First-principles data

* Rh2Pd (P-3m1), (0001) surface, 6.6 Å film: PBEsol surface energy 2.6 J/m2
* monoclinic Mg2Ni3O8 (C2/m, monoclinic), nitrogen replacing oxygen (next to 1 Mg and 2 Ni), 1 in 16: PBEsol substitution energy 3.4 eV
* orthorhombic InCrS3 (Cmc2_1, orthorhombic): MS1 (remark: doubtful: it includes the strain energy of another functional's geometry) formation energy -0.7 eV/atom
* Ag5Cu (Amm2), (010) surface, 7.0 Å film: HSE12 calculated band gap 0.0 eV
* tetragonal Sc3SnO (P4/mbm, tetragonal): SevenNet-l3i5 (machine-learned potential) (remark: doubtful) lowest optical phonon at the zone centre (negative if imaginary) 128.0 cm⁻¹
* tetragonal MgPt5As (P4/mmm, tetragonal), cadmium replacing magnesium, 1 in 4: rSCAN (remark: doubtful: it includes the strain energy of another functional's geometry) substitution energy 1.7 eV
* W3Mo5 (Im-3m), Fe substituting for Mo (next to 8 Mo), 1 in 20: PBEsol substitution energy 0.6 eV
* tetragonal Zn2SiO4 (I-42d, tetragonal): AM05+U calculated widest gap near the Fermi level 3.313 eV, calculated gap between filled and empty levels 3.313 eV [experimental value: Zn2SiO4 (willemite, R-3): band gap 5.4 eV]